Simulation summary

We ran RPBE//rev-vdW-DF2 on RuCp2 adsorbed on Ru(0001) precovered with 7.5 H per nm² (1.59 nm² of surface per periodic cell) (remark: the same calculation in rev-vdW-DF2 missed its lab check on clean surfaces) and found that its surface binding energy of the adsorbate, Eb (negative if bound) is 0.62 eV and its adsorption energy relative to that on the clean surface (positive = destabilized) is 0.12 eV.
We ran r²SCAN+rVV10 on SiF4 adsorbed on bare Cu2O(111) (coverage 0.81 per nm², intact) (remark: distant slab atoms move, so it may depend on the cell's size; the surface is metastable, as it has a lower form) and found that its shortest F(adsorbate)-Cu(surface) bond length is 1.94 Å, its shortest Si(adsorbate)-O(surface) bond length is 1.69 Å and its largest change in silicon-fluorine bond length on adsorption is 0.200 Å.
We ran r²SCAN on HSE06 geometries on the Vac_In defect in IGZO (InGaZnO4) in P2/m, No. 10 (Ga and Zn ordered in rows, charge -1, spin 1, on the In site with 6 O at a mean 2.19 Å, about C2h symmetry, nucleus: Ga with 5 O at 1.87 to 2.17 Å, 4.8 Å from the atom with the most spin, mean of 4 alike) (remark: this charge is never the stable one) and found that its ⁶⁹Ga quadrupole coupling constant is 8.10 MHz and its integrated spin magnetization in the atom's Voronoi volume is 0.000 electrons.
We ran r²SCAN+rVV10 on (cyclopentadienyl)tris(dimethylamido)hafnium adsorbed on a full inhibitor layer of methanesulfonic acid (bound by MeSO3H + NH2* → CH3SO3* + NH3; 3.4 per nm²) on amorphous Si3N4 with surface densities of 4.3 NH2 and 4.3 NH per nm² (cell footprint 1.16 nm²) (remark: one patch of a glass that a learned potential made; the slab has a lower form) and found that its closest approach of the molecule's N to any inhibitor H atom is 2.39 Å, its h(Hf) of the precursor above the uppermost heavy atom of the unperturbed layer is 2.8 Å and its total Bader charge of the adsorbed molecule is 0.04 e.